Calculated properties

crystal & case & theory & remark & log10 of the rate constant of the reaction from the adsorbed state in s⁻¹ (400 °C) \\
\hline
non-crystalline SiO$_2$ with 4.1 surface OH groups per square nanometer & reaction WF6 → WF5* + F* at a full inhibitor layer of acetic acid (bound by AcOH + OH* → C2H3O2* + H2O; 3.4 per nm²), less one molecule per cell,, 10 Pa gas pressure, 1.45 nm² cell & transition-state theory on ωB97M-V//r2SCAN+rVV10 & not checked against measurements; one patch of a glass that a learned potential made; the slab has a lower form; with estimated vibrations & 1.7 \\